HSE06 on r2SCAN+rVV10 geometries run on HfS2 (P-3m1) with 2.08% of the S sites occupied by Cl (6.2×10²⁰ cm⁻³), bulk layered material, ordered neutral dopants, lattice constants fixed at pristine r2SCAN+rVV10 values, SOC neglected (remark: not checked against measurements) finished: doping-induced shift of the lowest level of the split conduction band edge = -0.102 eV, lowest-sublevel spectral weight of the split conduction band minimum (CBM) = 26 %, ΔE of the second-lowest split CBM level (doped minus undoped) = -0.026 eV, spectral weight of the second-lowest level of the split conduction band edge = 62 %, doping-induced conduction band edge shift ΔEc for the third split level from the bottom = 0.119 eV, SW of the third-lowest conduction-band-edge sublevel = 11 %
transition-state theory on ωB97M-V//r2SCAN+rVV10 run on α-cristobalite SiO2(101) with 4.9 single Si-OH groups per nm², reaction O-Ni(iPr-amd)* + N2H4 → O-Ni(NHNH2)* + HiPr-amd (co-reactant's ligand exchange; following O-H* + Ni(iPr-amd)2 → O-Ni(iPr-amd)* + HiPr-amd; the grafted Ni is bonded to one O and one OH of the surface; iPr-amd = N,N'-diisopropylacetamidinato), 1.63 nm² surface cell (remark: r2SCAN+rVV10 missed its lab check on barriers; a higher saddle may lie on the way; a spin crossing wasn't calculated; the products lie above the transition state; the reference surface isn't in its lowest form; the reference surface relaxed to a lower form; the surface rearranged as it relaxed) finished: log10 of the rate coefficient in s⁻¹ for crossing the barrier out of the adsorbed state at 400 °C = 5.3
HSE06//r2SCAN+rVV10 run on β-phase Si3N4(0001) with 6.0 OH and 6.0 NH per nm² and 4.0 HF per nm² adsorbed on it, 1.50 nm² surface cell (remark: a rebuilt layer, which a real surface needn't reach; the starting surface has a lower form) finished: vacuum level shift relative to the unmodified surface, referenced to the electrostatic potential deep in the slab = -0.76 eV
harmonic transition-state theory on RPBE//rev-vdW-DF2 run on elementary step SiHCl3* → SiHCl2* + Cl* on the Si termination of NbSi2(10-12) at 5.2 nm⁻² I precoverage, surface cell area 1.53 nm² (remark: the surface itself rearranges; the reactant is unbound in this method, so this means little) finished: lg(k_fwd/s⁻¹) at 200 °C = -11.4, lg(k_fwd/s⁻¹) at 300 °C = -7.4, lg(k_fwd/s⁻¹) at 400 °C = -4.5
r2SCAN run on rhombohedral InGaZnO4 (R3m) with Re substituting for 11.1% of the Zn (1.4×10²¹ dopants per cm³), crystal with Ga and Zn on separate layers, periodic array of neutral dopants, at the pristine r2SCAN lattice, dopant site point group 1, spin-orbit coupling not included (remark: not checked against measurements; another form is close in energy, and other methods may prefer it) finished: total magnetic moment per dopant = 3.96 μ_B, Re magnetic moment = 2.89 μ_B, magnetic moment on the nearest neighbors of Re = 0.41 μ_B
r2SCAN-D4//ωB97X-D3(BJ) run on vapor-phase conversion of VCl4 and SiH2Cl2 into VHCl3 and SiHCl3 by exchange of ligands (remark: not checked against measurements) finished: ΔH_rxn at 298 K = 53.0 kJ/mol
r2SCAN run on rutile TiO2 (space group P4_2/mnm), Fe_Ti, M_tot = 3 μ_B at q = +1, M_tot = 4 μ_B at q = 0 (remark: one charge is never the lowest (negative U); the spin is unsure; depends on the cell's size; the host also self-traps holes; from an extrapolated curve; such barriers missed their lab check, and real ones can be far lower) finished: Marcus-theory energy barrier to hole capture, initial charge 0 = 0.08 eV
r2SCAN run on amorphous phase of In-Ga-Zn-O with 10:1:1 cation stoichiometry, O atom (bonded to 2 In, 1 Ga and 1 Zn at 1.91 to 2.32 Å), quenched, defect-free, sample ID 7 (remark: such values missed their lab check; a learned potential made the glass) finished: nuclear quadrupole coupling constant C_Q of ¹⁷O = -2.46 MHz, asymmetry parameter η of the electric field gradient tensor = 0.62
r2SCAN run on amorphous In-Ga-Zn oxide (In:Ga:Zn = 3:1:2), O atom (bonded to 3 In and 1 Zn; 3.32 Å from the defect) at interstitial H (charge -1; as H on metal; nearest metals Zn at 1.6 Å, Zn at 1.8 Å, Zn at 3.0 Å, Zn at 3.6 Å and Ga at 3.7 Å) (remark: such values missed their lab check; a learned potential made the glass; usually not the lowest form at this charge; includes a lasting rearrangement of the glass) finished: nuclear quadrupole coupling constant C_Q of ¹⁷O = 2.35 MHz, asymmetry parameter η of the electric field gradient tensor = 0.29
LAK ΔSCF on r2SCAN geometries run on amorphous phase of In-Ga-Zn-O with 3:2:1 cation stoichiometry, nearest metal to an H on metal at an O vacancy holding one H (charge +1) (remark: not checked against measurements; a learned potential made the glass; without the cell's charged background, about 0.2 eV higher per unit of positive charge; some sites include a lasting rearrangement of the glass) finished: mean shift in Ga 2p core-electron binding energy (ΔCEBE) across 13 sites where the atom is gallium, measured from that element's average in the defect-free film = 0.13 eV, minimum Ga 2p core-level binding-energy shift over 13 Ga sites (relative to the Ga mean in the defect-free film) = -0.45 eV, ΔBE(Ga 2p) relative to the Ga mean in the defect-free film (max of 13 Ga sites) = 0.48 eV, Ga 2p XPS binding energy shift from the gallium average of the defect-free film, mean of the 7 sites coordinated to 3 O and 1 H = 0.17 eV, Ga 2p XPS binding energy shift from the gallium average of the defect-free film, mean of the 6 sites coordinated to 4 O and 1 H = 0.07 eV, mean shift in In 3d core-electron binding energy (ΔCEBE) across 10 sites where the atom is indium, measured from that element's average in the defect-free film = 0.09 eV
DD-RSH-CAM run on MgZnSe2 (space group P-4m2), Nb_Zn, atomically ordered alloy finished: nearest-neighbour Nb–Se distance, charge state 0 = 2.61 angstrom, Nb off-site displacement, q = 0 = 0.13 angstrom
LDA on r2SCAN+rVV10 geometries run on shorted capacitor with a tetragonal BaTiO3 (001) ferroelectric layer (P4mm) on SrRuO3(001) with SrO termination and under Au(001), film of 17 cation planes, TiO2-terminated on both sides, cubic SrRuO3 perovskite and fcc gold adopting the film's in-plane lattice, abrupt single-domain model, polarized away from the top interface (remark: not checked against measurements; sensitive to the k-mesh; a band edge is near the Fermi level in r2SCAN+rVV10, so carriers may spill into the film) finished: out-of-plane E-field in the film (negative if depolarizing) = -0.2 MV/cm
HSE06 run on Fe_i in the interfacial region of Si4O5N2 on Si(001), 0.2 Å into the Si from interface 2, bonded to 1 N + 4 Si at charge +2, bonded to 1 N + 5 Si at charge -1 (remark: one site in one model) finished: net spin moment, q = +1 = 3 μ_B, shortest bond length of the Fe atom, to H, charge state +1 = 1.742 angstrom, IAO partial charge on Fe (charge state +1) = 0.76 e, largest local magnetic moment by Hirshfeld analysis, on Fe, charge state +1 = 2.73 μ_B
ωB97M-V/C-PCM//B3LYP-D4 run on Si–N bond-breaking reaction between HF2⁻ and a cluster mimicking silicon nitride (SiF3-NHSiH3) under aqueous conditions, 2 extra explicit H2O, [etchant] = 1 M, associative pathway (remark: this method missed its lab check; in ωB97M-V/SMD it lies below a neighboring minimum, so is no barrier from that side) finished: Gibbs free energy change from the isolated reactants to the second transition state (hydrogen transfer) at 25 °C = -9.3 kJ/mol, G_rel of TS3 (Si–O formation + H transfer, 25 °C, zero at isolated reactants) = 2.6 kJ/mol
rev-vdW-DF2 run on CH2NH* → CH2N* + H* on η2-CuAl(001) (Al/Cu-terminated, axis convention b < c < a) (remark: not checked against measurements) finished: reaction energy with each species adsorbed separately = 0.57 eV
ωB97X-D3(BJ) run on the gas-phase oxidative addition NbCp(CO)3 + CH3OH → NbH(CH3O)Cp(CO)3 finished: reaction entropy change ΔS at 298 K and a pressure of 1 bar = -161.7 J/(mol K), zero-point vibrational energy contribution to the heat of reaction = -5.9 kJ/mol